## samarium oxide (Sm2O3) (No. 206)
r²SCAN results
remark: 4f moments left out
net magnetization: 0.0 Bohr magnetons per atom

## TaSn2 intermetallic (No. 70), (111) face
r²SCAN results
surface energy: 1.2 J m⁻²

## barium platinum oxide (Ba3Pt2O7) (No. 9)
r²SCAN results
elongation of the Wulff shape: 1.27
flatness of the crystal's equilibrium form: 1.22
relative area of the most exposed facet family in the Wulff construction: 43 %
average surface energy γ_avg of the Wulff particle: 0.76 J m⁻²
E_form (5 nm NP): -1.749 eV per atom
sphericity (Wulff construction): 0.91

## lithium silicide (Li5Si2) (No. 166)
r²SCAN+rVV10 results
enthalpy of formation: -0.3 eV per atom

## Ti5W4Al2B4C5 (No. 194)
GGA-PBEsol results
D_calc: 8.79 g cm⁻³
energy relative to the most stable decomposition products: 12 meV atom⁻¹
density of states at the Fermi energy: 0.35 per eV per atom

## LiZnAsS4 (No. 82)
r²SCAN+rVV10 results
modulus of rigidity: 15 GPa
elastic modulus: 40 GPa

## ScB3C3 (R-3c)
r²SCAN results
modulus of rigidity: 112 GPa
elastic modulus: 277 GPa

## Mn5Ti(PO4)6 (No. 1)
r²SCAN+U results
mean atomic volume: 12 Å³/atom

## FeNi3 (Cmmm)
r²SCAN results
modulus of rigidity: 98 GPa
elastic modulus: 254 GPa

## NaSr4GdYAl(BO3)6 (No. 1)
HSE results
calculated band gap Eg: 6.7 eV

## magnesium zinc hafnium oxide (MgZnHfO4) (No. 91)
HSE results
calculated band gap Eg: 5.3 eV

## silver osmium oxide (Ag2OsO6) (No. 136)
GGA-PBEsol results
calculated band gap Eg: 0.0 eV